Relaxed structures from a DFT study of Sb on As's site at the As core of the Lomer edge dislocation in GaAs (F-43m)

They can include metastable forms and reference structures, such as a clean host or a free molecule. Learned potentials proposed many of the starting structures, and made any amorphous part.

The defect in the dipole's cell (As279Ga280Sb), relaxed in r2SCAN:
560
Lattice="19.9079 -20.1493 -2.0116 19.9108 20.1493 1.9971 0 0 16.0337" pbc="T T T"
Ga 19.95 -18.006 -0.007
As 22.045 -16.569 -0.008
As 18.072 -16.515 -0.007
Ga 20.441 -12.256 -0.01
Ga 24.448 -12.306 0.004
Ga 16.528 -12.165 0.007
Ga 12.626 -11.981 -0.004
As 26.518 -10.889 -0.01
As 18.511 -10.785 0.012
As 22.475 -10.841 0.009
As 10.612 -10.674 -0.004
As 14.634 -10.683 -0.006
Ga 8.631 -6.674 -0.003
Ga 12.595 -6.672 -0.005
Ga 16.496 -6.565 -0.003
Ga 24.38 -6.47 -0.006
Ga 28.472 -6.378 -0.01
Ga 32.585 -6.379 -0.012
As 10.612 -5.36 -0.003
As 6.726 -5.224 -0.003
As 14.502 -5.223 -0.005
As 18.33 -5.005 0.014
As 22.334 -4.998 0.012
As 26.358 -4.974 -0.01
As 34.696 -4.976 -0.012
As 30.528 -4.854 -0.011
Ga 9.398 -1.239 -0.004
Ga 11.831 -1.237 -0.004
Ga 5.554 -0.823 -0.001
Ga 15.673 -0.815 -0.006
Ga 1.541 -0.744 0
Ga 19.691 -0.737 -0.004
Ga 23.729 -0.694 -0.008
Ga 37.324 -0.7 -0.014
Ga 27.819 -0.621 -0.01
Ga 33.232 -0.622 -0.012
Ga 20.357 -6.394 0.099
As 19.555 -19.407 1.997
Ga 18.29 -15.101 1.998
Ga 22.258 -15.147 1.998
As 24.354 -13.753 2.004
As 20.329 -13.678 1.997
As 16.465 -13.536 2.009
Ga 18.527 -9.358 1.997
Ga 22.458 -9.365 1.996
Ga 26.503 -9.397 1.994
Ga 10.615 -9.331 2
Ga 14.624 -9.335 1.997
As 8.606 -8.016 2.001
As 12.623 -8.016 1.999
As 16.575 -7.933 2
As 20.47 -7.896 2.03
As 24.467 -7.929 1.997
As 28.513 -7.876 1.993
Ga 10.613 -4.028 2.001
Ga 6.844 -3.864 2.001
Ga 14.384 -3.861 1.999
Ga 18.142 -3.6 2.012
Ga 22.143 -3.571 2.009
Ga 26.224 -3.516 1.995
Ga 34.832 -3.521 1.992
Ga 30.528 -3.36 1.993
As 8.789 -2.512 2
As 12.437 -2.512 2
As 5.12 -2.214 2.003
As 16.096 -2.198 2.005
As 20.047 -2.141 2.001
As 24.07 -2.099 2.004
As 36.992 -2.119 1.991
As 28.226 -2.022 1.994
As 32.829 -2.025 1.992
Ga 8.186 1.907 2.002
Ga 13.046 1.913 1.999
Ga 4.056 2.095 2.004
Ga 17.178 2.101 1.998
Ga 21.192 2.149 1.997
Ga 25.129 2.209 1.996
Ga 35.922 2.203 1.991
Ga 28.789 2.683 1.993
Ga 32.255 2.677 1.992
As 10.618 3.107 2
As 6.243 3.463 2.003
As 14.992 3.468 1.999
As 19.097 3.586 1.997
As 23.068 3.64 1.997
As 26.769 3.937 1.994
As 34.277 3.927 1.993
As 30.525 4.277 1.993
Ga 8.606 7.715 2.002
Ga 12.637 7.717 2
Ga 16.711 7.866 1.998
Ga 20.702 7.9 1.997
Ga 24.595 8.009 1.995
Ga 28.509 8.171 1.994
As 10.622 9.242 2
As 14.633 9.265 1.999
As 18.689 9.337 1.998
As 22.609 9.397 1.995
As 26.501 9.471 1.995
Ga 24.643 13.586 1.995
Ga 16.767 13.68 1.999
Ga 20.774 13.674 1.997
As 18.824 15.122 1.998
As 22.786 15.112 1.997
Ga 19.95 -18.008 4.002
As 22.044 -16.57 4.001
As 18.073 -16.517 4.002
Ga 20.439 -12.252 4
Ga 24.433 -12.287 4
Ga 16.542 -12.145 4.003
Ga 12.63 -11.98 4.003
As 26.512 -10.886 3.999
As 18.53 -10.757 4
As 22.454 -10.815 3.999
As 10.616 -10.673 4.004
As 14.637 -10.68 4.002
Ga 8.633 -6.675 4.005
Ga 12.598 -6.673 4.003
Ga 16.498 -6.561 4.004
Ga 20.366 -6.471 4.018
Ga 24.376 -6.465 4
Ga 28.468 -6.378 3.998
Ga 32.583 -6.379 3.997
As 10.615 -5.361 4.004
As 6.727 -5.225 4.005
As 14.503 -5.222 4.003
As 18.352 -5.031 4.004
As 22.318 -5.021 4.002
As 26.357 -4.973 3.999
As 34.694 -4.977 3.996
As 30.526 -4.855 3.997
Ga 9.397 -1.24 4.005
Ga 11.831 -1.236 4.005
Ga 5.554 -0.823 4.007
Ga 15.668 -0.81 4.007
Ga 1.541 -0.744 4.008
Ga 19.691 -0.735 4.003
Ga 23.732 -0.685 4.005
Ga 37.324 -0.7 3.995
Ga 27.819 -0.619 3.999
Ga 33.232 -0.623 3.996
As 7.751 0.528 4.007
As 13.474 0.536 4.005
As 3.678 0.693 4.008
As 17.552 0.7 4.003
As 21.586 0.752 4.002
As 25.627 0.827 4.003
As 35.429 0.815 3.995
As 29.279 1.346 3.998
As 31.765 1.34 3.997
Ga 10.618 4.632 4.005
Ga 6.41 4.9 4.011
Ga 14.831 4.911 4.003
Ga 18.884 5.01 4.001
Ga 22.85 5.056 4
Ga 26.679 5.31 3.997
Ga 34.362 5.293 4.001
Ga 30.523 5.576 3.998
As 8.585 6.21 4.006
As 12.652 6.213 4.004
As 16.795 6.413 4.002
As 20.813 6.478 4.001
As 24.664 6.634 3.999
As 28.516 6.839 3.998
As 32.533 6.834 3.997
Ga 10.619 10.746 4.004
Ga 14.643 10.755 4.003
Ga 18.688 10.782 4.002
Ga 22.611 10.79 4
Ga 26.515 10.817 3.999
As 16.679 12.22 4.003
As 20.671 12.25 4.001
As 24.563 12.217 3.999
As 12.632 12.273 4.004
Ga 22.982 16.524 4.001
Ga 19.013 16.553 4.002
As 21.094 18 4.001
As 19.554 -19.409 6.005
Ga 18.291 -15.099 6.005
Ga 22.258 -15.145 6.004
As 20.328 -13.675 6.004
As 24.347 -13.741 6.003
As 16.474 -13.524 6.006
Ga 18.528 -9.363 6.005
Ga 22.456 -9.368 6.003
Ga 26.5 -9.395 6.002
Ga 10.616 -9.33 6.008
Ga 14.626 -9.333 6.006
As 8.606 -8.016 6.009
As 12.624 -8.015 6.007
As 16.578 -7.933 6.007
As 20.47 -7.903 6.005
As 24.464 -7.928 6.003
As 28.512 -7.876 6.002
Ga 10.616 -4.029 6.008
Ga 6.844 -3.865 6.009
Ga 14.387 -3.859 6.008
Ga 18.157 -3.618 6.005
Ga 22.132 -3.589 6.004
Ga 26.221 -3.516 6.002
Ga 34.831 -3.522 6
Ga 30.527 -3.361 6.001
As 8.79 -2.514 6.008
As 12.439 -2.511 6.009
As 5.121 -2.215 6.011
As 16.107 -2.206 6.006
As 20.047 -2.143 6.005
As 24.06 -2.11 6.004
As 36.992 -2.12 5.999
As 28.224 -2.022 6.002
As 32.828 -2.026 6
Ga 8.187 1.906 6.012
Ga 13.043 1.917 6.007
Ga 4.056 2.094 6.013
Ga 17.178 2.104 6.005
Ga 21.192 2.153 6.005
Ga 25.131 2.216 6.004
Ga 35.923 2.202 5.999
Ga 28.789 2.684 6.002
Ga 32.253 2.674 6.003
As 10.617 3.107 6.009
As 6.245 3.46 6.013
As 14.99 3.469 6.007
As 19.097 3.588 6.006
As 23.069 3.642 6.005
As 26.771 3.941 6.003
As 34.276 3.923 6.004
As 30.525 4.276 6.002
Ga 8.602 7.716 6.009
Ga 12.634 7.718 6.008
Ga 16.71 7.866 6.007
Ga 20.702 7.901 6.005
Ga 24.596 8.01 6.003
Ga 28.511 8.173 6.002
As 10.617 9.242 6.009
As 14.631 9.265 6.008
As 18.688 9.337 6.007
As 22.61 9.397 6.004
As 26.503 9.472 6.003
Ga 24.644 13.585 6.003
Ga 16.766 13.68 6.007
Ga 20.774 13.673 6.005
As 18.824 15.121 6.006
As 22.787 15.111 6.005
Ga 19.95 -18.008 8.008
As 22.044 -16.57 8.007
As 18.073 -16.517 8.008
Ga 20.439 -12.252 8.009
Ga 24.433 -12.288 8.006
Ga 16.542 -12.146 8.008
Ga 12.629 -11.98 8.012
As 26.512 -10.886 8.006
As 18.529 -10.758 8.01
As 22.454 -10.815 8.007
As 10.616 -10.672 8.013
As 14.637 -10.68 8.01
Ga 8.633 -6.675 8.014
Ga 12.598 -6.673 8.011
Ga 16.498 -6.561 8.01
Ga 20.366 -6.471 7.991
Ga 24.376 -6.465 8.006
Ga 28.468 -6.378 8.006
Ga 32.583 -6.379 8.005
As 10.615 -5.361 8.012
As 6.727 -5.225 8.014
As 14.503 -5.221 8.012
As 18.352 -5.031 8.007
As 22.318 -5.021 8.006
As 26.357 -4.973 8.006
As 34.694 -4.977 8.004
As 30.526 -4.855 8.005
Ga 9.398 -1.242 8.012
Ga 11.831 -1.237 8.012
Ga 5.555 -0.824 8.015
Ga 15.668 -0.809 8.005
Ga 1.541 -0.745 8.016
Ga 19.691 -0.735 8.008
Ga 23.732 -0.684 8.002
Ga 37.324 -0.702 8.003
Ga 27.818 -0.62 8.006
Ga 33.232 -0.624 8.004
As 7.752 0.525 8.014
As 13.474 0.536 8.009
As 3.678 0.691 8.016
As 17.551 0.7 8.008
As 21.586 0.751 8.007
As 25.627 0.827 8.005
As 35.429 0.813 8.003
As 29.276 1.345 8.006
As 31.762 1.337 8.005
Ga 10.617 4.633 8.013
Ga 6.405 4.906 8.015
Ga 14.831 4.911 8.011
Ga 18.884 5.01 8.01
Ga 22.851 5.057 8.009
Ga 26.68 5.311 8.008
Ga 34.369 5.301 8.004
Ga 30.525 5.577 8.006
As 8.582 6.212 8.014
As 12.652 6.214 8.012
As 16.794 6.413 8.011
As 20.813 6.478 8.01
As 24.664 6.634 8.008
As 28.517 6.839 8.007
As 32.535 6.835 8.005
Ga 10.617 10.747 8.013
Ga 14.642 10.755 8.012
Ga 18.688 10.782 8.011
Ga 22.611 10.79 8.008
Ga 26.515 10.817 8.007
As 16.678 12.22 8.011
As 20.671 12.25 8.009
As 24.563 12.217 8.007
As 12.631 12.273 8.012
Ga 22.983 16.523 8.009
Ga 19.013 16.552 8.01
As 21.094 17.999 8.009
As 19.555 -19.407 10.014
Ga 18.29 -15.101 10.012
Ga 22.258 -15.148 10.011
As 24.354 -13.753 10.002
As 20.329 -13.678 10.012
As 16.465 -13.537 10.003
Ga 18.525 -9.36 10.013
Ga 22.459 -9.366 10.01
Ga 26.504 -9.397 10.011
Ga 10.614 -9.331 10.017
Ga 14.623 -9.335 10.016
As 8.605 -8.016 10.018
As 12.623 -8.015 10.016
As 16.574 -7.933 10.013
As 20.469 -7.898 9.98
As 24.467 -7.929 10.009
As 28.513 -7.876 10.01
Ga 10.613 -4.029 10.016
Ga 6.844 -3.864 10.018
Ga 14.384 -3.86 10.016
Ga 18.141 -3.599 9.999
Ga 22.144 -3.57 9.999
Ga 26.224 -3.516 10.009
Ga 34.832 -3.521 10.009
Ga 30.528 -3.361 10.009
As 8.789 -2.513 10.016
As 12.436 -2.511 10.017
As 5.12 -2.215 10.019
As 16.095 -2.197 10.007
As 20.047 -2.141 10.009
As 24.071 -2.099 10.004
As 36.993 -2.12 10.007
As 28.226 -2.022 10.01
As 32.829 -2.026 10.009
Ga 8.187 1.905 10.017
Ga 13.046 1.913 10.015
Ga 4.056 2.094 10.019
Ga 17.178 2.101 10.013
Ga 21.192 2.15 10.012
Ga 25.129 2.209 10.012
Ga 35.922 2.202 10.006
Ga 28.789 2.683 10.01
Ga 32.253 2.674 10.007
As 10.618 3.106 10.017
As 6.244 3.46 10.016
As 14.991 3.468 10.015
As 19.097 3.586 10.014
As 23.068 3.64 10.013
As 26.768 3.937 10.011
As 34.275 3.923 10.004
As 30.524 4.276 10.009
Ga 8.602 7.716 10.018
Ga 12.634 7.718 10.017
Ga 16.71 7.866 10.015
Ga 20.702 7.901 10.014
Ga 24.596 8.01 10.012
Ga 28.511 8.173 10.011
As 10.617 9.242 10.017
As 14.631 9.265 10.016
As 18.688 9.337 10.015
As 22.609 9.397 10.013
As 26.503 9.472 10.012
Ga 24.644 13.585 10.012
Ga 16.766 13.68 10.016
Ga 20.774 13.673 10.014
As 18.824 15.121 10.014
As 22.787 15.111 10.013
Ga 20.357 -6.39 11.907
Ga 19.95 -18.006 12.018
As 22.045 -16.569 12.016
As 18.072 -16.516 12.017
Ga 20.441 -12.257 12.019
Ga 24.448 -12.307 12.003
Ga 16.526 -12.167 12.004
Ga 12.625 -11.981 12.019
As 26.519 -10.889 12.014
As 18.51 -10.787 11.998
As 22.475 -10.842 11.998
As 10.612 -10.674 12.021
As 14.633 -10.683 12.019
Ga 8.631 -6.674 12.022
Ga 12.594 -6.672 12.019
Ga 16.495 -6.566 12.017
Ga 24.381 -6.471 12.013
Ga 28.473 -6.378 12.014
Ga 32.585 -6.379 12.013
As 10.612 -5.36 12.021
As 6.726 -5.224 12.022
As 14.501 -5.223 12.02
As 18.327 -5.005 11.997
As 22.336 -4.996 11.996
As 26.359 -4.974 12.014
As 34.696 -4.976 12.013
As 30.528 -4.854 12.013
Ga 9.397 -1.24 12.021
Ga 11.831 -1.237 12.021
Ga 5.554 -0.824 12.023
Ga 15.673 -0.814 12.019
Ga 1.541 -0.744 12.025
Ga 19.691 -0.737 12.015
Ga 23.729 -0.694 12.016
Ga 37.324 -0.7 12.011
Ga 27.819 -0.621 12.015
Ga 33.232 -0.623 12.013
As 7.751 0.527 12.023
As 13.477 0.533 12.019
As 3.678 0.692 12.024
As 17.553 0.698 12.017
As 21.586 0.748 12.016
As 25.624 0.821 12.017
As 35.429 0.815 12.011
As 29.278 1.345 12.014
As 31.765 1.34 12.013
Ga 10.619 4.631 12.021
Ga 6.41 4.9 12.019
Ga 14.831 4.91 12.02
Ga 18.884 5.009 12.018
Ga 22.85 5.055 12.017
Ga 26.678 5.309 12.015
Ga 34.361 5.293 12.007
Ga 30.523 5.576 12.013
As 8.585 6.21 12.021
As 12.653 6.213 12.02
As 16.795 6.412 12.019
As 20.813 6.477 12.018
As 24.663 6.633 12.016
As 28.515 6.838 12.014
As 32.532 6.833 12.012
Ga 10.619 10.746 12.022
Ga 14.643 10.755 12.02
Ga 18.688 10.782 12.019
Ga 22.611 10.79 12.017
Ga 26.514 10.817 12.016
As 16.679 12.22 12.02
As 24.563 12.217 12.016
As 12.632 12.273 12.021
As 20.671 12.25 12.018
Ga 22.982 16.523 12.017
Ga 19.013 16.552 12.019
As 21.094 18 12.018
As 19.554 -19.406 14.022
Ga 18.288 -15.1 14.022
Ga 22.261 -15.146 14.021
As 20.329 -13.68 14.021
As 24.352 -13.744 14.02
As 16.47 -13.526 14.023
Ga 18.427 -9.444 14.021
Ga 22.564 -9.445 14.02
Ga 26.533 -9.396 14.019
Ga 10.601 -9.333 14.025
Ga 14.596 -9.334 14.023
As 8.597 -8.015 14.026
As 12.602 -8.014 14.024
As 16.542 -7.937 14.024
Sb 20.475 -7.894 14.019
As 24.507 -7.934 14.02
As 28.533 -7.874 14.019
Ga 10.615 -4.029 14.025
Ga 6.844 -3.864 14.026
Ga 14.385 -3.861 14.024
Ga 18.159 -3.612 14.022
Ga 22.127 -3.591 14.022
Ga 26.221 -3.518 14.019
Ga 34.832 -3.521 14.017
Ga 30.527 -3.361 14.018
As 8.79 -2.513 14.025
As 12.438 -2.511 14.026
As 5.121 -2.214 14.028
As 16.105 -2.208 14.023
As 20.049 -2.14 14.022
As 24.059 -2.115 14.021
As 36.992 -2.119 14.016
As 28.224 -2.023 14.019
As 32.828 -2.025 14.017
Ga 8.186 1.907 14.027
Ga 13.046 1.913 14.024
Ga 4.056 2.095 14.028
Ga 17.179 2.101 14.022
Ga 21.191 2.148 14.021
Ga 25.129 2.209 14.021
Ga 35.922 2.203 14.015
Ga 28.789 2.683 14.019
Ga 32.255 2.676 14.017
As 10.618 3.106 14.025
As 6.243 3.463 14.026
As 14.992 3.468 14.024
As 19.097 3.586 14.022
As 23.068 3.639 14.022
As 26.769 3.936 14.019
As 34.277 3.926 14.016
As 30.524 4.277 14.018
Ga 8.606 7.715 14.025
Ga 12.637 7.717 14.025
Ga 16.711 7.865 14.023
Ga 20.702 7.9 14.022
Ga 24.595 8.009 14.02
Ga 28.508 8.171 14.018
As 10.622 9.242 14.025
As 14.633 9.265 14.024
As 18.689 9.337 14.023
As 22.609 9.397 14.021
As 26.501 9.471 14.02
Ga 24.643 13.585 14.02
Ga 16.767 13.68 14.024
Ga 20.774 13.673 14.022
As 18.824 15.122 14.023
As 22.786 15.112 14.022
As 7.751 0.528 16.031
As 13.477 0.533 16.028
As 3.678 0.693 16.033
As 17.553 0.698 16.027
As 21.586 0.748 16.026
As 25.624 0.821 16.025
As 35.429 0.815 16.02
As 29.278 1.345 16.023
As 31.765 1.34 16.022
Ga 10.618 4.632 16.03
Ga 6.407 4.904 16.032
Ga 14.832 4.91 16.028
Ga 18.884 5.009 16.027
Ga 22.85 5.055 16.026
Ga 26.678 5.309 16.023
Ga 34.367 5.299 16.021
Ga 30.524 5.577 16.022
As 8.585 6.211 16.03
As 12.653 6.213 16.029
As 16.795 6.412 16.028
As 20.813 6.477 16.026
As 24.664 6.633 16.024
As 28.515 6.838 16.023
As 32.533 6.835 16.021
Ga 10.631 10.746 16.03
Ga 14.648 10.755 16.029
Ga 18.689 10.782 16.027
Ga 22.61 10.79 16.025
Ga 26.509 10.816 16.024
As 16.681 12.22 16.028
As 24.56 12.217 16.024
As 12.639 12.274 16.029
As 20.67 12.25 16.026
Ga 22.982 16.524 16.026
Ga 19.013 16.553 16.027
As 21.094 18 16.026
